F atom transfer from adsorbed SiF2N(CH3)2 to the Si-terminated NiSi2(111) surface, leaving SiFN(CH3)2* by r²SCAN+rVV10//rev-vdW-DF2 (remark: not checked against measurements) -> reaction energy relative to isolated adsorbed species, without coadsorbate interactions -0.04 eV
WOF3* dissociation to WF3* + O* at the (110) surface of tungsten by RPBE//rev-vdW-DF2 (remark: this method puts whole depositions too far uphill) -> reaction energy relative to isolated adsorbed species, without coadsorbate interactions -0.39 eV